1. hydroxylated rutile SnO2(110), 4.7 OH_t and 4.7 OH_b per nm², surface Sn atom (bonded to 5 O, and to O of the adsorbate; 1.9 Å below the adsorbate-free surface's top heavy atom) beside the adsorbed product of the step OH* + EtOH → OEt* + H2O, surface concentration Γ = 0.78 nm⁻²: r2SCAN+rVV10 (remark: the product may have lower forms) shortest Sn–O bond length 2.07 Å, max. Sn-O bond distance 2.09 Å, substrate–adsorbate bond distance d(Sn–O) 2.02 Å
2. a Si dangling bond (backed by three N) with P in place of the Si near the interface of Si3N4 on the polar faces of GaN, 5.1 Å into the amorphous Si3N4 from interface 2, the N face, (000-1), of GaN against Si3N4: TASK (remark: one site in one model; a metastable level in HSE06; the glass itself may hold the carrier; the defect moves or rebonds away from this site; the same calculation in HSE06 missed its lab check) energy of the +2/+1 transition level relative to the valence-band edge of GaN 0.84 eV
3. amorphous In-Ga mixed oxide with a molar In-to-Ga ratio of 2:1, O atom (bonded to 2 In and 1 Ga; 2.08 Å from the defect) at interstitial H (charge -1; as a hydroxyl; nearest metals In at 2.8 Å, In at 2.8 Å, In at 3.0 Å, In at 3.0 Å and In at 3.2 Å): DFT (r2SCAN) (remark: such values missed their lab check; a learned potential made the glass; metals trap two of the electrons, and in HSE06 such forms are almost never as stable as charge +1; includes a lasting rearrangement of the glass) C_Q (e²qQ/h) of ¹⁷O 2.94 MHz, EFG asymmetry parameter η 0.56
4. a-InGaZnO (In:Ga:Zn = 2:3:1), Ga atom (bonded to 4 O; 3.34 Å from the defect) at interstitial H (charge +1; as a hydroxyl; nearest metals Ga at 2.5 Å, Ga at 2.6 Å, Ga at 2.6 Å, Zn at 2.7 Å and In at 2.8 Å): DFT (r2SCAN) (remark: not checked against measurements; a learned potential made the glass; without the cell's charged background, about 0.2 eV higher per unit of positive charge; with the core hole its sign may differ) initial-state contribution to the Ga 1s binding energy shift from the average over Ga atoms in the defect-free film 0.15 eV, defect-induced initial-state shift in the Ga 1s binding energy of the same atom 0.08 eV
5. reaction Rh(Me-amd)(CO)2(g) + 2 H2O(g) → Rh(s) + CH3NC(CH3)NCH2(g) + 2 CO2(g) + 5/2 H2(g), Me-amd: N,N'-dimethylacetamidinate: ωB97M-V with measured sublimation enthalpies (remark: this method missed its lab check) reaction enthalpy at 298 K 0.33 eV
6. amorphous TiSi2O6, one Ne atom: rev-vdW-DF2 on r2SCAN+rVV10 geometries (remark: not checked against measurements; a learned potential made the glass; in some cells counted from a lower form of the glass) median migration energy E_m of 5 model cells (deepest site to the peak of the lowest-barrier path across the glass) 0.64 eV
7. a-InGaZnO4 (6.9 OH/nm²), band of the symmetric C-H stretch of CH3 bonded to C (2 modes per cell) at the reacting site after the step O-AlMe(OiPr)* + H2O → O-Al(OH)(OiPr)* + CH4 (earlier: AlMe2(OiPr) monomer binds at O-H and loses Me as CH4), cell covering 1.2 square nanometres: r2SCAN+rVV10 (remark: such values missed their lab check in r2SCAN+rVV10; one small patch, and a learned potential made the glass; the product may have lower forms) lowest harmonic frequency in the band 2997 cm-1, harmonic frequency ω of the band's highest-frequency mode 3019 cm-1, harmonic IR band position for out-of-plane polarization 3018 cm-1, infrared absorption wavenumber (harmonic approx., in-plane field) 3003 cm-1
8. substrate-free Hf0.5Zr0.5O2 film 6 cation layers thick, cut parallel to the (001) plane of the monoclinic P21/c crystal, Hf/Zr alternating plane by plane, after adsorption of 2 HF per side per 27 Å² cell: r2SCAN+rVV10 (remark: the same calculation in HSE06 missed its lab check; sensitive to the arrangement of H; the k-mesh can miss a band edge) ionisation energy from the bulk band edge (face with the lower vacuum level) 7.44 eV
9. H-terminated Ge(100)-(2×1) (one H per dimer atom), etch step (*Ge)2(*GeH)Ge• + CF3I(g) → (*Ge)2(*GeH)GeI + CF3(g) (the dangling bond taking I from CF3I), computational cell spanning 1.28 nm² in the surface plane: r2SCAN+rVV10 product Ge-I bond length (new bond) 2.56 Å
10. *Ir(CH2CHCH2)3 → *Ir(CH2CHCH2)2(CH2CHCH) + *H on CH2CHCH2*-precovered Ir(111), 3.1 CH2CHCH2* nm⁻², 1.61 nm² of surface per periodic cell: harmonic transition-state theory on r2SCAN+rVV10//rev-vdW-DF2 (remark: the same calculation in rev-vdW-DF2 missed its lab check on clean surfaces' barriers; the barrier may be far too high, as the path may not begin at the reactant's lowest pose; may be too fast, as any rise to the separated fragments isn't counted) log10 k_f(200 °C) in s⁻¹ 8.1, log10 k_f(300 °C) in s⁻¹ 9.0, log10 k_f(400 °C) in s⁻¹ 9.6
11. gaseous GeMe2(NMe2), name: (dimethylamido)dimethylgermanium: binary-encounter-Bethe (BEB) theory on G0W0 levels//ωB97X-D3(BJ) (remark: not checked against measurements) electron-impact TICS at 50 eV 18.6 Å², electron-impact TICS at 70 eV 19.3 Å², electron-impact TICS at 100 eV 18.5 Å², electron-impact TICS at 200 eV 14.3 Å², electron-impact TICS at 500 eV 8.20 Å², electron-impact TICS at 1000 eV 4.92 Å²
12. La interstitial in a-Ni60Nb40, initially placed in the largest voids and relaxed, averaged over sites: PBEsol on r2SCAN geometries (remark: the same calculation in r2SCAN missed its lab check; a learned potential made the glass; other atoms move most in some hops; single hops understate the barrier to diffusion) migration barrier of the lowest-energy single hop, relative to its starting site 1.82 eV
13. Mo(N(CH3)2)4* → Mo(CH3NCH2)(N(CH3)2)3* + H* on Mo(321) with 6.6 CO nm⁻² preadsorbed, 1.67 nm² of surface per periodic cell: r2SCAN+rVV10//rev-vdW-DF2 (remark: the same calculation in rev-vdW-DF2 missed its lab check on clean surfaces' barriers) energy of the activated complex relative to the reactant in the gas phase -2.42 eV, difference in gas-referenced transition-state energy between the covered and clean surfaces (covered − clean) 1.85 eV
14. single Sn adatom at a close-packed step on vicinal Nb(110): transition-state theory on r2SCAN+rVV10 with PBEsol's prefactor (remark: this method missed its lab check on barriers; the slab's magnetism may be an artefact) jump rate per path parallel to the step at its foot, 25 °C 130000 s⁻¹, jump rate per path parallel to the step at its foot, 100 °C 3.6e+06 s⁻¹, jump rate per path parallel to the step at its foot, 250 °C 1.6e+08 s⁻¹, jump rate per path parallel to the step at its foot, 400 °C 1.3e+09 s⁻¹
15. Si2H6* → 2 SiH3* reaction on silicon-terminated tetragonal MoSi2(112) precovered with 16.9 fluorine atoms per nm², 1.24 nm² of surface per periodic cell: rev-vdW-DF2 (remark: this method missed its lab check on clean surfaces' barriers; the layer has a lower arrangement that the search missed; the surface itself rearranges; the layer rearranges into a higher form than its reference, and a lower one may exist; may include a further rebuilding of the surface; only an estimate, as no saddle converged) energy of the activated complex relative to the reactant in the gas phase 3.63 eV
16. pristine (010) surface of β-Ga2O3, ordered monolayer of the sulfonic acid C8H18O3S (R-SO3H → RSO3* + H*, R = octyl, H* on a surface anion), packing density 1.46 molecules/nm², 1 per supercell: rev-vdW-DF2 (remark: this kind of calculation missed its lab check; such tilts were far too large) tilt angle of the tails relative to the surface normal 90 deg
17. the reactant complex of the gas-phase protolysis GaF3 + PH3 → Ga(PH2)F2 + HF, singlet: r2SCAN-D4//ωB97X-D3(BJ) (remark: not checked against measurements) H_rel (298 K, separated reactants as zero) -93.5 kJ mol⁻¹
18. magnesium aluminum oxide spinel (space group Fd-3m, #227), Br atom occupying an O lattice site, dopant-favourable growth limit, (Δμ_Br, Δμ_O) = (-2.21, -5.51) eV with respect to the elements: r2SCAN with HSE06 band edges (remark: not converged with the cell's size; not checked against measurements) charge-state +2 formation energy (E_F at the VB maximum) -1.58 eV, charge-state +1 formation energy (E_F at the VB maximum) -1.04 eV, charge-state -1 formation energy (E_F at the VB maximum) 13.91 eV, energy of defect formation with the Fermi level at the gap centre 2.55 eV
19. amorphous SiO2 surface at a coverage of 4.1 F atoms per nm², N atom (in C8H24MoN4; bonded to 2 C and Mo, and to Si of the surface) of reacted Mo(NMe2)4 (inserted into a surface Si-O bond), surface concentration Γ = 0.69 nm⁻²: r2SCAN+rVV10 (remark: one small patch, and a learned potential made the glass; the surface is metastable, as it has a lower form; other products may be lower) interatomic distance between bonded N and C atoms 1.48 Å, interatomic distance between bonded N and Mo atoms 2.45 Å, r(N_ads–Si_surf) 1.74 Å, vertical offset Δz from the highest non-H atom of the pre-adsorption surface 0.3 Å
20. wurtzite CdS (P63mc) with Cl on 6.25% of the S sites (1.2×10²¹ cm⁻³), periodic array of neutral dopants, at the undoped r2SCAN+rVV10 lattice, no spin-orbit coupling: HSE06 on r2SCAN geometries (remark: not checked against measurements) height of the Fermi level above the conduction band bottom 1.368 eV
21. dicopper oxide (Cu2O) (space group Pn-3m, #224), defect pair of an O vacancy and the H interstitial, charge +1, atom: O with 4 Cu at 1.84 to 1.85 Å, 3.6 Å from the defect: DFT (r2SCAN) (remark: the H fills the vacancy) ground-state partial charge on oxygen from Bader analysis -1.09 e, defect-induced change in the Bader charge on oxygen 0.01 e
22. gas-phase dissociation Zr(GeH3)(NMe2)3 → Zr(GeH3)(NMe2)2 + NMe2: PBE0-D3(BJ)//ωB97X-D3(BJ) (remark: not checked against measurements) ΔE_diss(0 K) 3.88 eV
23. TiN(001)–amorphous Al2O3–TiN(001) junction, O vacancy (2.2 Å into the amorphous Al2O3 from the electrode's outer plane; nearest its centre are Al at 1.6 Å, Al at 1.9 Å and Al at 2.0 Å) in a stack: PBEsol on r2SCAN geometries (remark: atoms' shifts narrowly missed their lab check; one small model of the interface; the stack has a lower, rebuilt form) O 1s ΔBE due to the defect (initial state, single atom, r = 2.7 Å from the defect centre) -0.12 eV, N 1s ΔBE due to the defect (initial state, single atom, r = 2.7 Å from the defect centre) 0.12 eV, N 1s ΔBE due to the defect (initial state, single atom, r = 2.8 Å from the defect centre) 0.11 eV, defect-induced O 1s core-level binding energy shift (initial-state approximation, single atom at 2.8 Å from the defect centre, lower-valued of 2 groups there) -0.10 eV, initial-state O 1s core-level shift (CLS) in binding energy due to the defect for a single atom at 2.8 Å from its centre (higher in value of 2 inequivalent sites there) 0.04 eV, O 1s ΔBE due to the defect (initial state, single atom, r = 3.0 Å from the defect centre) 0.02 eV
24. bare monoclinic HfO2(-111), band of the symmetric C-H stretch of CH3 bonded to Si (the higher in wavenumber of 2 such; 2 modes per cell) at the reacting site after the step SiMe3Cl → SiMe3* + Cl*, 1.3 nm² cell: r2SCAN+rVV10 (remark: such values missed their lab check in r2SCAN+rVV10; the product may have lower forms) intensity-weighted band centre (harmonic) 3010 cm-1, anharmonic frequency (Morse estimate) 2883 cm-1, harmonic frequency with H replaced by D 2162 cm-1
25. wurtzite GaN (space group P63mc), As on N's site next to Fe on Ga's site, charge -1, spin 2, about C1 symmetry, nucleus: N with 4 Ga at 1.95 to 1.98 Å, 2.69 Å from the atom with the most spin: hybrid DFT (HSE06) principal component of A(¹⁴N) with the smallest absolute value 4.12 MHz, nitrogen-14 hyperfine interaction tensor eigenvalue with the middle absolute value 4.25 MHz, principal ¹⁴N hyperfine coupling constant of largest magnitude 5.59 MHz, core polarisation term of the ¹⁴N isotropic HFCC -0.25 MHz
26. copper (Cu) (space group Fm-3m, #225), cleavage through a sheet of Cd on Cu sites in the (100) plane, 3.92 Cd atoms/nm² (1 per 4 primitive surface cells), charge-neutral supercell, cleaved between atomic layers 1.79 Å apart: PBEsol on rescaled r2SCAN geometries (remark: not checked against measurements) change in rigid work of separation per Cd atom relative to the pure crystal -0.72 eV, rigid-block cohesive strength estimated at the separation of maximum traction in r2SCAN 21.8 GPa, relative shift of the maximum traction from the pure-crystal value, estimated at the opening of maximum traction in r2SCAN -12.6 %
27. Al(CH3CH(CH2)CH3)2(ads) + ZrCl4(ads) → Al(CH3CH(CH2)CH3)2Cl(ads) + ZrCl3(ads) on Al-terminated D0₂₃-ZrAl3(110): r2SCAN+rVV10//rev-vdW-DF2 (remark: the same calculation in rev-vdW-DF2 missed its lab check; further bonds break past the saddle) activation barrier with respect to the separately adsorbed reactants 1.12 eV
28. wurtzite ZnS with 16.7% Ca on the cation sublattice, zero stress, single Zn40Ca8S48 SQS, lowest-energy unconstrained switching path found, 48 f.u. reversed: r2SCAN+rVV10 V/N_cation at the transition state 42.08 Å3, ratio of lattice constants c/a at the transition state 1.555, calculated VBM–CBM gap (at the transition state) 2.55 eV
29. 4H-SiC (P63mc) doped with thallium to 1.3×10²¹ cm⁻³ (2.78% of the carbon sites), ordered neutral h-site dopants, 4 Si neighbors, undoped-host lattice (r2SCAN), site sym. 3m, w/o SOC: HSE06 on r2SCAN geometries (remark: not checked against measurements; another form is close in energy, and other methods may prefer it) rms hole–defect scattering matrix element of the dopant multiplied by supercell volume Ω, for q = 0.79 Å⁻¹ at 0.27 eV from the valence band maximum 84 eV Å³
30. Ta2N (space group P-3m1), free-standing 2.45 nm thick (0001) film, 15 atomic layers, both faces Ta-terminated and cut 1.26 Å above the next N layer, 300 K, current along [11-20]: DFT (r2SCAN) (remark: not checked against measurements) ballistic conductance per unit width 17.0 G₀/nm, specific ballistic conductance G_b/A 0.539 ×10¹⁵ S/m², ratio of ballistic conductance per cross-sectional area to that of the bulk 0.766, σ/σ_bulk in the constant relaxation time approximation with τ = τ_bulk 0.598
31. 4H-carborundum, defect pair of an O atom occupying a C lattice site and a Ti atom occupying a Si lattice site, ground-state configuration in each charge state: DD-r2SCAN (remark: not checked against measurements) lowest principal value of the defect elastic dipole, q = +1, Fermi energy at the valence-band maximum (expansion positive) -4.2 eV, intermediate principal value of the elastic dipole tensor (positive = expansive) for charge state +1, Fermi level at the VBM 8.3 eV, highest elastic dipole principal value for the defect with charge +1, Fermi level at the top of the valence band (expansion positive) 13.0 eV
32. zinc blende Si0.5Ge0.5, Ta atom occupying a Si lattice site, an ordered alloy, charge -1, spin 1, about Td symmetry, nucleus: Ge with 3 Si at 2.39 Å and 1 Ta at 2.52 Å, 2.52 Å from the atom with the most spin, mean of 4 alike: PBEsol on HSE06 geometries Voronoi atomic spin population ρ 0.051 electrons